DFT results

Zr₉Be₈PbSi₈Bi (P3m1) / PBEsol / formation enthalpy: -0.72 eV atom⁻¹
BiTe₂ (R3̄m) / rev-vdW-DF2 / formation enthalpy: -0.05 eV atom⁻¹
Be₂Rh₃Ca (P6/mmm) / r²SCAN / formation enthalpy: -0.51 eV atom⁻¹
Rb2La2Ti3O10 (P21/c) / r²SCAN / formation enthalpy: -3.31 eV atom⁻¹
InKTe₂ (I4̄2d) / r²SCAN+rVV10 / formation enthalpy: -0.81 eV atom⁻¹
MgPbAg₂Se₄ (I4̄) / HSEsol / formation enthalpy: -0.48 eV atom⁻¹
Al₁₂SrSb₆Se₁₀ (I4̄3m) / r²SCAN+rVV10 / formation enthalpy: -0.75 eV atom⁻¹
CuMgHgInS4 (I-4) / HSE06 / formation enthalpy: -0.77 eV atom⁻¹